Calculated properties

LDA run on Ruddlesden-Popper Sr4Ti3O10 with 2 Sr replaced by K and 2 Ti replaced by Ta per 2 formula units, lowest-energy ordering found, stress-free, space group C2, RP reference cell with a ≤ b (remark: not checked against measurements; the Ruddlesden-Popper cell can't hold tilts that may lower it; includes local shifts around the defects) finished: site-averaged Ti polar displacement δa = 0.000 Å, average polar displacement of Ti along b = 0.000 Å, mean polar off-centring of titanium along the c axis = 0.029 Å
PBEsol run on anatase TiO2 with 1 La for Ti and 1 P for Ti in 16 formula units, lowest arrangement found, stress-free, space group P1, the ideal anatase cell's axes a ≤ b (remark: not checked against measurements; includes local shifts around the defects) finished: site-averaged Ti polar displacement δa = 0.004 Å, average polar displacement of Ti along b = 0.005 Å, mean polar off-centring of titanium along the c axis = 0.000 Å
PBEsol run on TiO2 (anatase, 16 f.u.) with Er on 1 of the Ti sites and F on 1 of the O sites, most favorable arrangement found, cell and ions relaxed, space group Pm, axes referred to ideal anatase, a ≤ b (remark: not checked against measurements; functionals disagree on whether it's polar; includes local shifts around the defects) finished: site-averaged Ti polar displacement δa = 0.000 Å, average polar displacement of Ti along b = 0.007 Å, mean polar off-centring of titanium along the c axis = 0.020 Å
r2SCAN+rVV10 run on perovskite CaTiO3 with 1 substitutional W_Ti and 1 V_Ca in 8 formula units, most stable configuration found, fully relaxed, P1 symmetry, pseudocubic a ≤ b ≤ c (remark: not checked against measurements; the perovskite cell's tilts and polarity may come from its cation order; includes local shifts around the defects) finished: site-averaged Ti polar displacement δa = 0.039 Å, average polar displacement of Ti along b = 0.031 Å, mean polar off-centring of titanium along the c axis = 0.060 Å
PBEsol run on rutile cell of 16 TiO2 formula units in which 1 Gd and 1 Ta occupy Ti sites, minimum-energy configuration among those examined, no residual stress, sp. gr. Cm, rutile parent-cell axes (a ≤ b) (remark: not checked against measurements; the rutile cell can't hold a distortion that may lower it; functionals disagree on how polar it is; undoped rutile TiO2 comes out much too soft; includes local shifts around the defects) finished: site-averaged Ti polar displacement δa = 0.007 Å, average polar displacement of Ti along b = 0.007 Å, mean polar off-centring of titanium along the c axis = 0.072 Å